DFT results

With HSE06 hybrid DFT, we obtain for a substitutional Ca impurity at the Sr site in ordered SrPd₂In₁.₅Ga₀.₅ (P4̄m2) (1 in 8) a N(E) within ~0.4 eV of EF of 0.391 states/eV per atom.

With DFT (PBEsol), we obtain for a substitutional Cr impurity at the Fe site (next to 4 Co, 4 Fe and 4 Pd) in Co2 Fe5 Ni1 Pd2 (P4/mmm) (20% Cr) a N(E) within ~0.4 eV of EF of 1.005 states/eV per atom, a DOS spin polarization near EF of -30.20 %, a total magnetic moment per cell of 14.21 μB and a largest local spin magnetic moment μ_spin of 2.776 μB.

Calculations on the ordered GaAs₀.₈Sb₀.₂ (100) surface (I4̄m2) (6.1 Å film) with HSE06 hybrid DFT yield a calculated VBM–CBM gap of 0.52 eV.

With N12, we obtain for the Rh1 Sb1 Y1 (110) surface (F4̄3m) (11.4 Å film) a γ_surf of 1.08 J/m².

With DFT-LDA, we obtain for the Ni1 Y2 Zn1 (110) surface (P4/mmm) (9.7 Å film) a workfunction of 3.46 eV.

Calculations on a (100)-oriented film of Nb1 Pt1 (about 9 Å thick, with V for the outermost Nb) with SCAN+rVV10 yield a N(E) within ~0.2 eV of EF of 0.897 states/eV per atom, a DOS spin polarization near EF of -5.15 % and a largest local spin magnetic moment μ_spin of 1.768 μB.

With MACE-MPA-0 (machine-learned potential), we obtain for ordered Ba₀.₅Sr₀.₅Cl₂ (R3̄m) a cell volume per atom of 31.5 Å³/atom.

With rVV10, we obtain for a substitutional Ge impurity at the Si site (next to 1 Si and 3 Te) in I1 Si2 Te2 (P1̄) (1 in 12) an a of 6.972 Å, a unit-cell parameter b of 7.484 Å, a c lattice constant of 7.805 Å, a doped-site bond distance d_avg, averaged over the 4 nearest neighbours of 2.595 Å and a volumetric strain based on volume per atom of 0.392 %.